First-principles data

| crystal | symmetry | theory | magnetic moment per atom [μB per atom] |
|---|---|---|---|
| Cs5PtBi2 | R-3m | r2SCAN+rVV10 | 0.00 |
| Ca2MnPuO6 | R-3 | r2SCAN+U | 0.70 |